Calculated properties

[Zr(C4H4O4)(OH)2(H2O)2] dissolved in water, distorted octahedral, singlet, ligand bound by 2 carboxyl O; ligand, in any protonation state: succinate by B3LYP-D4/C-PCM with no outer waters => shortest bond length from Zr to the ligand's carboxyl O 2.090 Å, longest bond length from Zr to the ligand's carboxyl O 2.122 Å, bond length from Zr to hydroxide 1.976 Å, shortest bond length from Zr to water 2.284 Å, longest bond length from Zr to water 2.352 Å